Simulation summary

compound  system  method  remark  pairing energy (positive if bound) for Sr_Hf^0 + Ta_Hf^+ -> (Sr_Hf-Ta_Hf)^+ [eV]
ferroelectric orthorhombic HfO2  complex of a substitutional Sr impurity at the Hf site and a substitutional Ta impurity at the Hf site (Sr_Hf–Ta_Hf)  DFT-r2SCAN  the host may rearrange around Sr_Hf–Ta_Hf(+1)  0.26